With HSE06 hybrid DFT, we obtain for a carbon interstitial in beta-SiC (3C polytype, charge 0, spin 1, about D2d symmetry, nucleus: C with 4 Si at 1.85 to 1.90 Å, 2.75 Å from the atom with the most spin, mean of 8 alike) a ¹³C hyperfine tensor eigenvalue with the smallest absolute value of 9.91 MHz, an intermediate-magnitude principal value of the ¹³C hyperfine tensor of 9.97 MHz, a largest-magnitude principal value of the ¹³C hyperfine tensor of 14.9 MHz and a core contribution to A_iso(¹³C) of -1.16 MHz.